HSE06 run on LaCrAs2(11-20) slab [R-3m], 6.0 Å film (remark: doubtful: it includes the strain energy of another functional's geometry) finished: γ_surf = 1.10 J m⁻²
PBEsol run on palladium phosphide sulfide(0 0 1) slab [P213], 11.6 Å film finished: γ_surf = 0.52 J m⁻²
HISS run on TaTe2Br2 [C2/m], (010) surface, 12.5 Å film (remark: doubtful: it includes the strain energy of another functional's geometry) finished: γ_surf = -0.04 J m⁻²
r²SCAN run on BaZrN2(1 0 0) slab [P4/nmm], 6.2 Å film finished: γ_surf = 1.18 J m⁻²
PBEsol run on zinc(II) oxide(11-20) slab [R3m], 9.7 Å film finished: γ_surf = 1.04 J m⁻²
HSE06 run on Na6AsBi(11-20) slab [P-6m2], 10.5 Å film finished: γ_surf = 0.34 J m⁻²
SCAN+rVV10 run on In5As3Sb2 [C2/m], (001) surface, 13.1 Å film (remark: doubtful: it includes the strain energy of another functional's geometry) finished: γ_surf = 0.50 J m⁻²
PBEsol run on CoNi3Al3(0 1 0) slab [Imm2], 8.8 Å film finished: γ_surf = 2.21 J m⁻²
HSE06 run on TiNb2Ru3 [P4/mmm], (101) surface, 11.6 Å film (remark: doubtful: it includes the strain energy of another functional's geometry) finished: γ_surf = 2.55 J m⁻²
HSE06 run on Ti2N2O [Cmc21], (010) surface, 9.0 Å film finished: γ_surf = 1.43 J m⁻²
r2SCAN+rVV10 run on TaNi4Ga(1 0 0) slab [C2/m], 8.5 Å film (remark: doubtful: it includes the strain energy of another functional's geometry) finished: γ_surf = 2.28 J m⁻²
SOGGA run on Zr6CN2(10-10) slab [P-31m], 4.9 Å film (remark: doubtful: it includes the strain energy of another functional's geometry) finished: γ_surf = 2.14 J m⁻²
HSE12s run on V2In(1 0 0) slab [I4/mmm], 6.3 Å film (remark: doubtful: it includes the strain energy of another functional's geometry) finished: γ_surf = 2.08 J m⁻²
MACE-MPA-0 (machine-learned potential) run on Sr2Ca2Mg [I4/mmm], (110) surface, 8.8 Å film finished: γ_surf = 0.38 J m⁻²
PBEsol run on Sc5RuAu4(1 1 0) slab [P4/mmm], 9.3 Å film finished: γ_surf = 1.38 J m⁻²
r²SCAN run on Ca2AlF8 [C2/m], (100) surface, 8.8 Å film finished: γ_surf = 0.67 J m⁻²
r²SCAN run on SrZn2InGa [I4mm], (100) surface, 6.6 Å film finished: γ_surf = 0.91 J m⁻²
HSE06 run on Ir3Sn4(10-11) slab [R-3m], 3.6 Å film (remark: doubtful: it includes the strain energy of another functional's geometry) finished: γ_surf = 1.12 J m⁻²
r2SCAN+D3(BJ)-ATM run on Zr2RuZn [P4/mmm], (110) surface, 11.5 Å film finished: γ_surf = 1.99 J m⁻²
BEEF-vdW run on Ba3Al2Ge2(1 0 0) slab [Immm], 10.8 Å film (remark: doubtful: it includes the strain energy of another functional's geometry) finished: γ_surf = 0.76 J m⁻²
BLYP run on LaIrO4(0 0 1) slab [P21/c], 3.7 Å film (remark: doubtful: it includes the strain energy of another functional's geometry) finished: γ_surf = 0.76 J m⁻²
HSE06 run on Nb5Mo4Co(1 1 0) slab [P4/mmm], 4.5 Å film (remark: doubtful: it includes the strain energy of another functional's geometry) finished: γ_surf = 2.70 J m⁻²
HSE06 run on In3Al2N2P3 [Imm2], (100) surface, 5.6 Å film finished: γ_surf = 0.93 J m⁻²
r²SCAN run on Zr3IrNi2Zn3(10-10) slab [P-62m], 12.2 Å film finished: γ_surf = 2.11 J m⁻²